Calculated properties

1. MgYRh2Si2 (C2/m): BEEF-vdW electronic DOS in a window of about ±0.4 eV centered on the Fermi energy 0.460 states/eV per atom
2. Pd5InGe (P4/mmm), Cu substituting for Pd (12-fold site), 1 in 20: r²SCAN electronic DOS in a window of about ±0.4 eV centered on the Fermi energy 0.271 states/eV per atom
3. ScTi5N6 (C2/m), neutral missing N atom (site 2 of 2), simulation box of 36 atoms: HSE electronic DOS in a window of about ±0.4 eV centered on the Fermi energy 0.297 states/eV per atom
4. TiMo3Se5Te3 (P1), neutral Se interstitial, simulation box of 24 atoms: HSE electronic DOS in a window of about ±0.4 eV centered on the Fermi energy 0.250 states/eV per atom
5. AuCu5Sn6 (P-31m): BLYP electronic DOS in a window of about ±0.4 eV centered on the Fermi energy 0.345 states/eV per atom
6. Zr3GeN2 (P63/mmc): r²SCAN electronic DOS in a window of about ±0.4 eV centered on the Fermi energy 0.330 states/eV per atom
7. 1T-vanadium(IV) sulfide (P-3m1), substitutional Pb impurity at the vanadium site, 1 of 9 replaced: DFT-LDA electronic DOS in a window of about ±0.4 eV centered on the Fermi energy 0.719 states/eV per atom, total spin moment ms of the cell 0.006 Bohr magnetons, largest local magnetic moment (spin contribution) 0.003 Bohr magnetons
8. Ti3CuZn2CdSi2 (Amm2): r²SCAN electronic DOS in a window of about ±0.4 eV centered on the Fermi energy 0.734 states/eV per atom
9. tetrataenite (NiFe), substitutional Ge impurity at the Ni site, x_Ge = 6.25%: GGA-PBEsol electronic DOS in a window of about ±0.4 eV centered on the Fermi energy 0.831 states/eV per atom, electron spin polarization in an energy window around EF -25.46 %, total spin moment ms of the cell 48.79 Bohr magnetons, largest local magnetic moment (spin contribution) 2.556 Bohr magnetons
10. TaMo3Se8 (Pm): HSE electronic DOS in a window of about ±0.4 eV centered on the Fermi energy 0.223 states/eV per atom
11. Nb3W (R-3m), neutral missing Nb atom, simulation box of 32 atoms: DFT-LDA electronic DOS in a window of about ±0.4 eV centered on the Fermi energy 1.065 states/eV per atom
12. Hf3Ti2N5 (I4/mmm), neutral H interstitial, 50-atom cell: HSE electronic DOS in a window of about ±0.4 eV centered on the Fermi energy 0.322 states/eV per atom
13. Ag4Al7 (P1), neutral Al on the Ag site (site 3 of 4), simulation box of 33 atoms: HSE electronic DOS in a window of about ±0.4 eV centered on the Fermi energy 0.266 states/eV per atom
14. Pt12PdIn3 (P4/mmm), neutral Pd on the In site (site 2 of 2), simulation box of 32 atoms: mBEEF electronic DOS in a window of about ±0.4 eV centered on the Fermi energy 0.895 states/eV per atom
15. LaPt2Ag3 (P6/mmm), neutral Ag-on-Pt antisite, 36-atom cell: HSE12s electronic DOS in a window of about ±0.4 eV centered on the Fermi energy 0.334 states/eV per atom
16. La2AuGa7 (P-4m2), neutral C at an interstitial site, simulation box of 30 atoms: HSE electronic DOS in a window of about ±0.4 eV centered on the Fermi energy 0.237 states/eV per atom
17. NaCl-type scandium monoselenide, substitutional La impurity at the Sc site, 1 of 16 replaced: DFT-LDA electronic DOS in a window of about ±0.4 eV centered on the Fermi energy 0.658 states/eV per atom
18. HfTaNbN3 (P3m1), neutral missing Ta atom (site 2 of 2), simulation box of 48 atoms: GGA-PBEsol electronic DOS in a window of about ±0.4 eV centered on the Fermi energy 0.285 states/eV per atom
19. NbW3Se6Te2 (P3m1): DFT-LDA electronic DOS in a window of about ±0.4 eV centered on the Fermi energy 0.261 states/eV per atom
20. Sr5Bi3O (Fmmm), neutral Sr on the Bi site (site 1 of 3), simulation box of 36 atoms: HISS (remark: doubtful: the average over energy may be far from the value at the Fermi level itself, and can even change the other way) electronic DOS in a window of about ±0.4 eV centered on the Fermi energy 0.181 states/eV per atom
21. nickel(II) aluminate (I41/amd): DFT-LDA electronic DOS in a window of about ±0.4 eV centered on the Fermi energy 0.453 states/eV per atom, electron spin polarization in an energy window around EF -99.66 %, largest local magnetic moment (spin contribution) 1.580 Bohr magnetons
22. Ca3Ir2Si4 (C2/m), neutral Ir-on-Si antisite (next to 3 Ir), 27-atom cell: HSE electronic DOS in a window of about ±0.4 eV centered on the Fermi energy 0.350 states/eV per atom
23. C15 NbCo2 (Fd-3m), Ag substituting for Co, 1 in 16: r²SCAN electronic DOS in a window of about ±0.4 eV centered on the Fermi energy 1.407 states/eV per atom
24. FeSi-type TcSi, substitutional Pb impurity at the Si site, 1 of 16 replaced: r2SCAN+SOC electronic DOS in a window of about ±0.4 eV centered on the Fermi energy 0.673 states/eV per atom